Computed values

Sc3Sb2Te [P-3m1] | HSE06 | formation energy from the elements: -1.21 eV atom⁻¹